DFT results

| Formula | Space group | Case | Theory | Remark | Result |
|---|---|---|---|---|---|
| Ti(NMe2)4 adsorbed on bare amorphous InGaZnO4 | - | coverage 0.86 per nm², reacted: split into TiC6H18N3 (on O and Zn) and C2H6N (on Ga), 1 Ti-N bond opened | rev-vdW-DF2//r2SCAN+rVV10 | not checked against measurements; one small patch, and a learned potential made the glass; other products may be lower | energy change on reactive adsorption of the gas-phase molecule (negative if exothermic) -3.24 eV |
| a free-standing (0001) film of 4 cation layers cut from wurtzite (P63mc) ZnO | - | 2×2 cell, with 2 × (OH⁻ added on the positive face and H⁺ added on the negative face) per 36 Å² cell | r2SCAN+rVV10 | not checked against measurements | separation of cation layers 1 and 2 (layer 1 at the face with positive polarization charge) 2.623 angstrom; separation of cation layers 2 and 3 (layer 1 at the face with positive polarization charge) 2.601 angstrom; separation of cation layers 3 and 4 (layer 1 at the face with positive polarization charge) 2.614 angstrom |
| amorphous Ga2O3 | - | O atom (bonded to 3 Ga; 3.52 Å from the defect) at an O vacancy (charge +2; the missing O was bonded to 3 Ga; nearest metals Ga at 1.8 Å, Ga at 2.2 Å, Ga at 2.4 Å, Ga at 2.4 Å and Ga at 3.2 Å) | HSE06 on r2SCAN geometries | such values missed their lab check; a learned potential made the glass; includes a lasting rearrangement of the glass | C_Q (e²qQ/h) of ¹⁷O 5.83 MHz |
| Hdmpd adsorbed on Ru(10-11) | - | Hdmpd: 2,4-dimethyl-1,3-pentadiene | rev-vdW-DF2 | this method missed its lab check | adsorption energy, with more negative values meaning stronger binding -2.76 eV; formation energy with CH4(g) and H2(g) as reference states 3.64 eV |
| rutile TiO2 | - | Ga_Ti center, charge 0, spin 1/2, about C1 symmetry, nucleus: O with 3 Ti at 1.92 to 2.04 Å, 2.74 Å from the atom with the most spin, mean of 2 alike | r2SCAN on HSE06 geometries | - | ¹⁷O quadrupolar coupling constant CQ 1.41 MHz; N↑ − N↓ in the atom's Voronoi cell 0.028 electrons |
| Lu/Nb co-substituted HfO2 (monoclinic, P21/c) with cation fractions of 12.5% and 12.5%, respectively | - | stress-free, one quasi-random Hf24Lu4Nb4O64 cell | hybrid DFT (HSE06) | not checked against measurements | shortest lattice parameter of the pseudocubic cell 5.132 angstrom; median of the three pseudocubic lattice parameters 5.180 angstrom; long-axis lattice parameter of the pseudocubic cell 5.312 angstrom |
| Al3Sc | Pm-3m | free-standing 1.55 nm diameter [110] nanowire, 64 atoms per repeat, as Al48Sc16 | PBEsol on rescaled r2SCAN geometries | this method missed its lab check on elements' work functions | Φ 3.97 eV |
| GaAs (F-43m) with Sn replacing 3.12% of the Ga atoms (6.9×10²⁰ cm⁻³) | - | periodic array of neutral dopants, at the undoped r2SCAN lattice, no spin-orbit coupling | HSE06 on r2SCAN geometries | not checked against measurements | band velocity at the Fermi surface normalized to the undoped band's (corrected for the dopant array's band folding) 0.97; spectral weight of the unfolded band at the Fermi surface 79 %; relative Sn weight in the band's Fermi-surface states 11 %; projection of the pristine host band onto the atom the dopant replaces, at the Fermi surface 1.9 % |
| neutral Ni atom interacting with a neutral Hf atom in vacuum | - | lowest electronic state found, head-on collision, by centre-of-mass energy | scalar-relativistic CCSD(T) | not checked against measurements; less sure, as one determinant describes the pair poorly | classical turning point at 300 eV 0.844 angstrom |
| c-BAs | - | Sb_B center, charge +1, 1 unpaired electron | DFT (PBEsol) | from a small supercell, whose images affect the defect strongly | interatomic separation r(Sb-As) for the 3 As atoms closest to Sb 2.49 angstrom; stretching force constant between antimony and each of its 3 nearest arsenic atoms 11.0 eV/Å²; Sb–As distance (4th nearest As atom) 2.49 angstrom; spring constant along the line from antimony to the 4th closest arsenic atom 12.0 eV/Å² |
| gaseous GeCl2(PH3) | - | name: dichloro(phosphine)germanium | ωB97M-V without VV10//ωB97X-D3(BJ) | not checked against measurements | static isotropic electronic polarizability α_iso 13.9 Å³ |
| Sn-doped polar orthorhombic (Pca2_1) ZrO2 with Sn on 6.25% of the cation sites and uncompensated vacancies on 1.56% of the O sites | - | stress-free, one quasi-random Zr30Sn2O63 cell, uniform polarization reversal with oxygen crossing the cation planes, through Pbcm | r2SCAN+rVV10 | - | volume per cation site (TS) 33.09 Å³; calculated E_gap (at the transition state) 2.97 eV |
| amorphous oxide with a metal composition of In:Ga:Zn = 4:1:1 | - | O atom (bonded to 3 In and 1 Zn; 3.65 Å from the defect) at an O vacancy (charge 0; the missing O was bonded to 1 In, 1 Ga and 2 Zn; nearest metals Ga at 1.6 Å, In at 1.7 Å, Zn at 2.4 Å, Zn at 2.5 Å and Zn at 3.5 Å) | DFT (r2SCAN) | such values missed their lab check; a learned potential made the glass | C_Q (e²qQ/h) of ¹⁷O 2.59 MHz; EFG asymmetry parameter η 0.59 |
| O vacancy with added H near the interface of HfO2/SiO2 on Si0.75Ge0.25(001) strained to Si | - | 0.1 Å into the amorphous SiO2 from interface 1, the upper (001) face of Si0.75Ge0.25 against SiO2 | TASK | one site in one model; a metastable level in HSE06; the same calculation in HSE06 missed its lab check | Et − Ev (+1/0), Si0.75Ge0.25 0.55 eV; Et − Ev (0/-1), Si0.75Ge0.25 0.27 eV |
| gas-phase ion-pair formation e⁻ + BMeCl2 → BMeCl⁺ + Cl⁻ + e⁻ | - | - | CCSD(T)//ωB97X-D3(BJ) | not checked against measurements | thermochemical threshold at 0 K 8.35 eV |
| gaseous Mo(C9H14Si)(CO)3 (C9H14Si has SMILES C[Si](C)(C)c1ccccc1) | - | from the crystal with space group P-1, 2 formula units per primitive cell | rev-vdW-DF2 | - | total dipole moment μ_tot 6.33 D; mean bond length ⟨d(Mo–C)⟩ 2.232 angstrom |